DFT results

With HISS+SOC, we obtain for In₅P₄Sb in Imm2 (-1.2% biaxial strain in the (100) plane) a computed direct band gap of 1.192 eV, a strain energy of 3.436 meV atom⁻¹ and an average in-plane normal stress (+ tensile, − compressive) of -1.722 GPa.
With HSE06, we obtain for ZnIrMo₂ in P4/mmm a computed bandgap energy of 0.00 eV.
With r²SCAN, we obtain for Zn₃CuTe₄ in P4̄3m (+1% biaxial strain in the (110) plane) a lowest q = 0 optical phonon frequency ν_opt (minus sign if imaginary) of 59.46 cm⁻¹.
With PET-OMAD-S (machine-learned potential), we obtain for Ca₃Sr₃As₄P₂ in P6̄2m a Debye temperature derived from elastic moduli of 285.4 K.
With PBEsol, we obtain for Ba2GeSe4 in Ama2 (-2.4% biaxial strain in the (001) plane, other dimensions held) an ε(0) of 11.9.
Calculations on KNaLi2Te2 in P4mm with PBEsol yield an ε(0) of 11.1.
With PBEsol, we obtain for KBeAs in P-6m2 a mean atomic volume of 22.3 Å3/atom.
With LDA, we obtain for PbCs₂BrI₃ in Immm (-0.8% biaxial strain in the (001) plane) a computed direct band gap of 1.752 eV.